Simulation summary

Within r2SCAN ΔSCF on r2SCAN+rVV10 geometries, a C atom (in C6H18N3Zr; bonded to 3 H and C; one of 2 alike) of the adsorbed product of the step N-Zr(NEtMe)3* + NH3 → N-Zr(NH2)(NEtMe)2* + HNEtMe (earlier: Zr(NEtMe)4 binds at N-H and loses NEtMe as HNEtMe) on β-Si3N4(0001) with 6.0 NH2 and 6.0 NH per nm² (coverage 0.67 per nm²) (remark: its lab check passed, but had no case like this; the product may have lower forms) is found to have an EB(C 1s) (adsorbate-free surface E_vac = 0, calibrated to one experimental line) of 288.66 eV.